Calculated properties

1. Ta3N5 in Cmcm, B on N's site, on the 4c site with 4 Ta neighbours at a mean 2.14 Å: DD-RSH-CAM (remark: a lower state may be missing; a further charge may be stable) highest stable charge 6 e, lowest stable charge 0.00 e
2. amorphous InGaZnO4 (cooled at 270 K/ps), Zn atom (bonded to 5 O; to 6 O without the defect; 3.58 Å from the defect) at an O vacancy (charge +2; the missing O was bonded to 3 In and 1 Zn; nearest metals In at 1.8 Å, Zn at 2.2 Å, In at 2.4 Å, In at 2.6 Å and Zn at 3.3 Å): LAK on r2SCAN geometries (remark: such values missed their lab check; a learned potential made the glass; includes a lasting rearrangement of the glass) quadrupole coupling C_Q of ⁶⁷Zn -17.3 MHz
3. rhombohedral YOF in R-3m, Ta on Y's site: hybrid DFT (HSE06) distance from the Ta atom to its nearest neighbour, O (charge -2) 2.01 Å, displacement of the Ta atom from the lattice site (charge -2) 0.99 Å, distance from the Ta atom to its nearest neighbour, O (charge -3) 1.96 Å, displacement of the Ta atom from the lattice site (charge -3) 0.72 Å
4. In-Ga-O in the amorphous phase (In:Ga at. ratio 3:1), In atom (bonded to 5 O at 2.05 to 2.14 Å), defect-free, quenched sample 1: HSE06 on r2SCAN geometries (remark: such values missed their lab check, which had only other elements; a learned potential made the glass) quadrupole coupling C_Q of ¹¹⁵In -64 MHz
5. non-crystalline In–Ga–Zn oxide with [In]:[Ga]:[Zn] = 3:1:1, In atom (bonded to 6 O; 2.58 Å from the defect) at interstitial H (charge +1; as a hydroxyl; nearest metals Zn at 2.4 Å, In at 2.6 Å, Ga at 2.7 Å, In at 3.1 Å and In at 3.1 Å): DFT (r2SCAN) (remark: not checked against measurements; a learned potential made the glass; without the cell's charged background, about 0.2 eV higher per unit of positive charge; with the core hole its sign may differ) initial-state In 1s binding-energy shift (relative to its element's mean in the defect-free film) -0.31 eV, initial-state In 1s binding-energy shift (relative to the same atom without the defect) 0.01 eV
6. non-crystalline In–Ga–Zn oxide with [In]:[Ga]:[Zn] = 2:1:2, Zn atom (neighbours O at 1.93, 1.95 and 1.97 Å; H at 1.71 Å; nearest metal Zn at 2.77 Å; 1.71 Å from the defect) at interstitial H (charge -1; as H on metal; nearest metals Zn at 1.7 Å, Zn at 1.7 Å, In at 2.7 Å, In at 3.2 Å and Zn at 3.4 Å): LAK ΔSCF on r2SCAN geometries (remark: not checked against measurements; a learned potential made the glass; usually not the lowest form at this charge; without the cell's charged background, about 0.2 eV higher per unit of positive charge) core-level Zn 2p binding-energy shift (relative to its element's mean in the defect-free film) -0.81 eV
7. hafnon (hafnium(IV) silicate), Ge dopant on a Hf site, charge 0, atom: Si with 4 O at 1.60 to 1.64 Å, 3.3 Å from the defect: r2SCAN ΔSCF (remark: such values missed their lab check; the frozen core may make Si's shifts 10 to 20% too large) core-level Si 2p binding-energy shift (relative to the perfect crystal) -0.50 eV, initial-state part of the Si 2p shift (relative to the perfect crystal) -0.49 eV, final-state (screening) part of the Si 2p shift (relative to the perfect crystal) -0.01 eV
8. free pair of neutral rhodium and xenon atoms, lowest electronic state found, relative to the separate atoms: scalar-relativistic LDA (remark: not checked against measurements) interaction energy (2.4 Å apart) -1.188 eV, interaction energy (2.6 Å apart) -1.136 eV
9. α-cristobalite SiO2(101) surface with 4.9 single silanol groups per nm², C atom (in C2H6InO3; bonded to 3 H and In) of the adsorbed product of the step O-InMe2* + O3 → O-InMe(CH2-OOOH)* (earlier: InMe3 binds at O-H and loses Me as CH4), coverage 0.61 per nm²: PBEsol ΔSCF on r2SCAN+rVV10 geometries (remark: not checked against measurements; the product may have lower forms) core-level C 1s binding-energy shift (relative to C bonded to 3 H and In in gaseous InMe3) 0.02 eV
10. lanthanum substituting for aluminum at the 180-degree domain wall on (10-10) in wurtzite AlN, the zigzag inversion boundary IDB*, charge 0, one defect per 93 Å² of wall: LDA on r2SCAN+rVV10 geometries (remark: not checked against measurements; a deeper place may be missing) binding energy to the wall (positive if they attract) 0.044 eV
11. gas-phase oxidative addition IrCp(CO) + CH4 → IrH(CH3)Cp(CO): ωB97X-D3(BJ) Hirshfeld charge on the Ir in the first reactant 0.03 e, C-H distance (reacting bond in the second reactant) 1.10 Å, C-H Mayer bond order (reacting bond in the second reactant) 1.00, Hirshfeld charge on the C in the second reactant -0.17 e
12. non-crystalline In–Ga–Zn oxide with [In]:[Ga]:[Zn] = 4:2:3, Ga atom (bonded to 4 O at 1.81 to 1.87 Å), defect-free, quenched sample 6: LAK on r2SCAN geometries (remark: such values missed their lab check; a learned potential made the glass) quadrupole coupling C_Q of ⁷¹Ga 12.5 MHz